Calculated properties

r²SCAN gives Zr3Pd12Al (P4/mmm) a R(450 nm) of 65 %, a R(550 nm) of 64 %, a R(633 nm) of 61 % and a R(650 nm) of 60 %.

HSE predicts that Rb3Pb2MnF9 (P-3m1) has a calculated E_g^dir of 4.53 eV and a calculated band gap with SOC of 3.41 eV.

r²SCAN+U+rVV10 predicts that MoK₂I₂Cl₄ (C2/m, monoclinic) has a formation energy from the elements of -1.40 eV/atom.

r²SCAN+rVV10 predicts that SnHfS₃ (Pnma, orthorhombic) has a mean Bader effective charge Q_B of Hf of 2.24 e, a mean Bader effective charge Q_B of Sn of 1.09 e and a mean Bader effective charge Q_B of S of -1.11 e.

r²SCAN gives Hg₂ZrMg (P4/mmm, tetragonal) a bare Drude plasma energy of 5.50 eV, a lowest unscreened intraband plasma energy over electric-field directions of 4.98 eV, a lowest bulk plasmon energy of 12.84 eV, an α_s (opaque sample) of 39 %, a visible light transmittance of a 10 nm film of 19 % and an energy width ΔE of the hyperbolic window of 0.00 eV.

HSE gives Sr6N3ClF2 (P-3m1) a calculated E_g^dir of 2.78 eV and a calculated band gap with SOC of 2.64 eV.

r²SCAN gives PdSrSbO₆ (P312, trigonal) a product of resistivity and electron mean free path along the least favourable axis of 61.5 ×10⁻¹⁶ Ω m² and a transport spin polarisation of -100 %.

r²SCAN+rVV10 predicts that NiGeTe₄ (P2/m, monoclinic) has a V/N of 25.6 Å^3/atom.

r²SCAN+U gives NiLiGeO₄ (Imma, orthorhombic) a density of states effective mass for electrons of 3.2 m_e, a CB effective density of states at 300 K of 1.4e+20 per cm³, a gap to the next-higher conduction band in the same spin channel of 0.00 eV, an energy separation to the opposite-spin conduction band minimum of 1.56 eV, a m_h of 2.1 m_e and a m_h* (DOS) of 1.5 m_e.

r²SCAN gives Sn₇Pt₂La₃ (Cmmm, orthorhombic) a volume-normalised absorption cross-section of a small spherical particle in water over 400–700 nm of 14 μm²/μm³ and a volume-normalised absorption cross-section of a small spherical particle in water over 700–1350 nm of 4.3 μm²/μm³.

r²SCAN gives NaSb₃F₁₀ (P6₃, hexagonal) a mean Na Bader volume of 8.5 Å³, a mean Sb Bader volume of 19.2 Å³ and a mean F Bader volume of 15.3 Å³.

r²SCAN gives Pb₃As₂O₈ (R-3m, rhombohedral) a mean Bader effective charge Q_B of Pb of 1.51 e, a mean Bader effective charge Q_B of As of 2.79 e and a mean Bader effective charge Q_B of O of -1.26 e.

r²SCAN predicts that Ti₅MnSe₁₀ (P-1, triclinic) has a mean Mn Bader volume of 11.8 Å³, a mean Ti Bader volume of 9.8 Å³ and a mean Se Bader volume of 28.8 Å³.

r²SCAN predicts that Au₅Cu₆Si (Immm, orthorhombic) has an intraband plasma frequency of 5.99 eV, a square root of the mean-square Fermi velocity of 8.51 ×10⁵ m/s, a ρλ of 12.3 ×10⁻¹⁶ Ω m², a minimum unscreened plasma frequency of 5.13 eV, a largest principal plasma frequency of 6.46 eV and a ρλ product along the best axis of 10.4 ×10⁻¹⁶ Ω m².

r²SCAN+U gives Cr₂Cu₅O₁₀ (P-1, triclinic) an occupation n_3d per Cu atom of 9.2, a normalized first moment of the occupied Cu 3d projected density of states about the VBM of -4.02 eV, an occupation n_3d per Cr atom of 3.9, a normalized first moment of the occupied Cr 3d projected density of states about the VBM of -4.64 eV, an occupation n_2p per O atom of 4.9 and a normalized first moment of the occupied O 2p projected density of states about the VBM of -4.12 eV.

r²SCAN gives Ga₂PdRh₂ (P4/mbm, tetragonal) an energy width ΔE of the hyperbolic window of 0.00 eV and a mean imaginary part of the interband dielectric function from 800 to 2500 nm of 44.

r²SCAN+rVV10 gives NbBS (R-3m, rhombohedral) a C11 of 317 GPa, a C12 of 70.2 GPa, a C13 of 18.0 GPa, a C33 of 77.5 GPa, a C44 of 17.2 GPa and a C14 of 1.4 GPa.

r²SCAN+U predicts that FeIrO4 (P2/c) has an intraband plasma frequency of 1.65 eV, a square root of the mean-square Fermi velocity of 1.73 ×10⁵ m/s, a ρλ of 35.0 ×10⁻¹⁶ Ω m², a minimum unscreened plasma frequency of 1.30 eV, a largest principal plasma frequency of 2.04 eV and a ρλ product along the best axis of 23.7 ×10⁻¹⁶ Ω m².

r²SCAN+rVV10 predicts that TaAgK₂Te₄ (Fddd, orthorhombic) has an occupation n_3p per K atom of 6.0, a normalized first moment of the occupied K 3p projected density of states about the VBM of -14.12 eV, an occupation n_4d per Ag atom of 9.8, a normalized first moment of the occupied Ag 4d projected density of states about the VBM of -4.13 eV, an occupation n_5d per Ta atom of 3.9 and a normalized first moment of the occupied Ta 5d projected density of states about the VBM of -2.22 eV.

r²SCAN+rVV10 gives SnInLiCl₄ (P2₁/m, monoclinic) a V_zz(Li) of -0.087 ×10²¹ V/m², a quadrupole asymmetry parameter for lithium of 0.13, a magnitude of the Li quadrupole coupling constant of 0.085 MHz, a highest nuclear quadrupole resonance frequency of lithium of 0.042 MHz, a V_zz(In) of -7.63 ×10²¹ V/m² and a quadrupole asymmetry parameter for indium of 0.27.

r²SCAN+rVV10 gives K₂RbTeF (P4/mmm, tetragonal) a density of states effective mass for electrons of 0.30 m_e, a CB effective density of states at 300 K of 4.2e+18 per cm³, a CB1–CB2 separation of 0.52 eV, a m_h of 1.2 m_e, a m_h* (DOS) of 2.3 m_e and an effective density of states in the valence band at 300 K of 9e+19 per cm³.

r²SCAN gives Y₂CBi (P6₃/mmc, hexagonal) a product of resistivity and electron mean free path along the least favourable axis of 225 ×10⁻¹⁶ Ω m².

r²SCAN+U gives Rb2UBrCl6 (P1) a density of states effective mass for electrons of 9.5 m_e, a CB effective density of states at 300 K of 7.4e+20 per cm³, a gap to the next-higher conduction band in the same spin channel of 0.00 eV, an energy separation to the opposite-spin conduction band minimum of 0.49 eV, a m_h* (DOS) of 17 m_e and an effective density of states in the valence band at 300 K of 1.8e+21 per cm³.

GW (G0W0@r²SCAN) predicts that double perovskite NbScBa₂O₆ has a calculated E_g^dir of 4.64 eV, a Z_VBM of 0.75, a quasiparticle renormalization factor Z at the CBM of 0.80, a calculated band gap with SOC of 4.61 eV and a calculated smallest direct gap including spin–orbit coupling (SOC) of 4.61 eV.

r²SCAN predicts that Nb₃MgSr₄O₁₂ (Im-3m, cubic) has a modulus of rigidity of 92.9 GPa, a modulus of elasticity of 234 GPa, a Poisson's coefficient ν of 0.26, a ρ_calc of 5.42 g/cm3, a bulk modulus of elasticity of 163 GPa and a universal anisotropic index of 0.09.

r²SCAN+rVV10 gives C₉H₈MnO₈ (P-1, triclinic) an effective electron mass at 13° to the [110] direction of 8.1 m_e and a m_e* (22° from [100]) of 42 m_e.

r²SCAN+rVV10 shifted to the HSE06 gap gives C₁₀H₁₀N₄O₂ (P-1, triclinic) a long-wavelength refractive index of 1.89, an electronic contribution to the dielectric constant of 3.58, a refractive index at 589 nm of 2.02, a long-wavelength refractive-index anisotropy of 0.661, a birefringence value (Δn) at λ = 589 nm of 0.877 and an E_onset (direct absorption, α = 1/μm) of 3.22 eV.

r²SCAN+rVV10 gives GaAuBa₂N (P2₁/m, monoclinic) a magnitude of the N quadrupole coupling constant of 0.436 MHz and a highest nuclear quadrupole resonance frequency of nitrogen of 0.404 MHz.

r²SCAN predicts that LaCaSi₄ (I-4m2, tetragonal) has a mean Bader effective charge Q_B of Ca of 1.39 e, a mean Bader effective charge Q_B of La of 1.42 e and a mean Bader effective charge Q_B of Si of -0.70 e.

r²SCAN gives Nb₂SnBaO₈ (C2/m, monoclinic) an occupation n_4d per Nb atom of 2.7, a normalized first moment of the occupied Nb 4d projected density of states about the VBM of -2.65 eV, an occupation n_2p per O atom of 4.9 and a normalized first moment of the occupied O 2p projected density of states about the VBM of -1.62 eV.

r²SCAN shifted to the HSE06 gap predicts that CuEr₃SiS₇ (P6₃, hexagonal) has a long-wavelength refractive index of 2.57, an electronic contribution to the dielectric constant of 6.60, a refractive index at 589 nm of 2.71, a long-wavelength refractive-index anisotropy of 0.064, a birefringence value (Δn) at λ = 589 nm of 0.083 and an Abbe number V_d of 15.

r²SCAN gives ordered Ta₀.₅Nb₀.₅Fe (Fm-3m, cubic) an occupation n_5d per Ta atom of 4.0, a band center ε_5d − E_F of occupied Ta states of -2.67 eV, an occupation n_4d per Nb atom of 4.3, a band center ε_4d − E_F of occupied Nb states of -2.71 eV, an occupation n_3d per Fe atom of 6.8 and a band center ε_3d − E_F of occupied Fe states of -2.17 eV.